ZrSnO4 (space group I41md) by r²SCAN+rVV10 (remark: doubtful: it includes the strain energy of another functional's geometry) -> energy of mixing from SnO2 and ZrO2 in the P42/mnm structure 36.24 meV/atom
ZrSn3O8 (space group Immm) by MACE-MPA-0 (machine-learned potential) -> energy of mixing from SnO2 and ZrO2 in the P42/mnm structure 32.43 meV/atom
Zr3SnO8 (space group Immm) by vdW-DF-C09 (remark: doubtful: it includes the strain energy of another functional's geometry) -> energy of mixing from SnO2 and ZrO2 in the P42/mnm structure 19.12 meV/atom